C17H12MnNO4 (space group P-1) was studied in r²SCAN+rVV10, where its hole mass (at 3° from c) equals 14 m_e.

Ag2ZrB2O6 (space group No. 12) was studied in DFT-r2SCAN, where its hole mass (along b) equals 1.2 m_e, its hole mass (at 4° from the normal to the bc plane) equals 2.9 m_e and its hole mass (at 4° from c) equals 5.6 m_e.

CoGaRhO4 (space group P4122) was studied in r²SCAN+U, where its hole mass (in the ab plane) equals 2.6 m_e and its hole mass (along c) equals 3.0 m_e.

SrRbCsI4 (space group No. 107) was studied in r²SCAN+rVV10, where its hole mass (in the ab plane) equals 3.6 m_e and its hole mass (along c) equals 1.9 m_e.

Cs2Cu3TiF12 (space group P21/c) was studied in DFT-r2SCAN, where its hole mass (along a) equals 3.8 m_e.

In3ScF6 (space group No. 69) was studied in DFT-r2SCAN, where its hole mass (along a) equals 1.8 m_e, its hole mass (along b) equals 1.8 m_e and its hole mass (along c) equals 2.7 m_e.

NaMoO3(IO3) (space group P21) was studied in DFT-r2SCAN, where its hole mass (along a) equals 1.0 m_e and its hole mass (along b) equals 1.5 m_e.

Within r²SCAN+U, Li2FeCrO4 (space group P-1) is found to have a hole mass (at 6° from b) of 2.0 m_e, a hole mass (at 15° from c) of 4.4 m_e and a hole mass (at 13° from the normal to the bc plane) of 10 m_e.

KNpV2O8 (space group C2/m) was studied in DFT-r2SCAN, where its hole mass (along b) equals 13 m_e.

Within r²SCAN+U+rVV10, N2H8TiF5 (space group No. 62) is found to have a hole mass (along b) of 4.5 m_e.

Within r²SCAN+rVV10, ZrBr2Cl2 (space group No. 13) is found to have a hole mass (along [101]) of 1.3 m_e, a hole mass (along b) of 4.1 m_e and a hole mass (along [10−1]) of 25 m_e.

Within r²SCAN+rVV10, CaRa2Te3 (space group No. 164) is found to have a hole mass (in the ab plane) of 0.85 m_e and a hole mass (along c) of 0.49 m_e.

V2TaScO6 (space group No. 146) was studied in r²SCAN+U, where its hole mass (in the ab plane) equals 8.8 m_e and its hole mass (along c) equals 3.0 m_e.

Within DFT-r2SCAN, Ru2Zn3La4Sr6O20 (space group No. 1) is found to have a hole mass (along a) of 0.67 m_e and a hole mass (normal to the ab plane) of 1.7 m_e.

Within r²SCAN+rVV10, PuHCl (space group No. 166) is found to have a hole mass (in the ab plane) of 2.1 m_e.

Within DFT-r2SCAN, V2O11Se2 (space group No. 15) is found to have a hole mass (along b) of 3.0 m_e, a hole mass (at 4° from a) of 3.6 m_e and a hole mass (at 4° from the normal to the ab plane) of 29 m_e.